Crystal & Space group & Case & Theory & Remark & Result \\
\hline
Co₃Ni₂AgAl₁₅ & Cm, No. 8 & - & EAM (force field) & doubtful: it relaxed to a cell whose proportions differ from the given one's by over 8% & volume 15 Å³ per atom \\
VSiC₂ & P3m1, No. 156 & Bi_Si defect (site 2 of 3), 1 out of 12 & MACE-MPA-0 (machine-learned potential) & - & substitution energy 3.4 eV \\
Nb8RuAl3C4 & Imm2 & Ta substituting for Nb (site 3 of 4), 6.25% Ta & DFT-r2SCAN & - & lattice constant a 3.119 Å; lattice constant b 27.60 Å; lattice constant c 5.356 Å; mean distance from the doped site to its 3 nearest neighbours 2.177 Å; change in volume per atom -0.143 % \\
MgFe₆Ge₄ & R-3m, No. 166 & (0001) face, 19.5-Å-thick slab & DFT-r2SCAN & - & work function 4.9 eV \\
Ni₃AuSb₈ & R-3, No. 148 & - & BEEF-vdW & doubtful: it includes the strain energy of another functional's geometry & energy of formation -0.1 eV per atom \\
HgSnBi₂ & R-3m, No. 166 & (11-20) face, 8.8-Å-thick slab & rev-vdW-DF2 & - & surface energy 0.4 J/m² \\
TiMo₆Al & Pm-3, No. 200 & - & DFT-PBEsol & - & density of states within about 0.4 eV of the Fermi level 0.664 states/eV per atom \\
Cu₂HgSnSSe₃ & Cm, No. 8 & In_Sn defect, 1 out of 4 & DFT (LDA) & doubtful: it includes the strain energy of another functional's geometry & substitution energy -0.4 eV \\
ScHfN₂ & R-3m, No. 166 & (11-20) face, 9.5-Å-thick slab & DFT-r2SCAN & - & surface energy 3.1 J/m² \\
Hf₂TaSi₂ & P4/mbm, No. 127 & - & DFT-HSE06 & - & calculated band gap 0.0 eV \\
γ-TiAl & P4/mmm, No. 123 & In_Ti defect, 1 out of 16 & DFT-PBEsol & - & substitution energy 1.0 eV \\
Ca₂LaIr & Pnma, No. 62 & (100) face, 7.5-Å-thick slab & mBEEF & - & density of states within about 0.2 eV of the Fermi level 0.921 states/eV per atom \\
Hf₂Zr₂NbS₁₀ & P-3m1, No. 164 & v_S (q = 0) defect (site 3 of 5), 45-atom supercell & HSE06+D3(BJ) & - & density of states within about 0.4 eV of the Fermi level 0.309 states/eV per atom \\
GdB₄ & P4/mbm, No. 127 & C_B defect (site 3 of 3), 1 out of 32 & DFT-HSE06 & doubtful: it includes the strain energy of another functional's geometry & substitution energy 1.5 eV \\
InGaSe2 & P-1 & - & DFT-HSE06 & - & calculated band gap 0.5 eV \\
TiPt₂ & Immm, No. 71 & (010) face, 11.3-Å-thick slab & DFT-HSE06 & doubtful: it includes the strain energy of another functional's geometry & surface energy 2.7 J/m² \\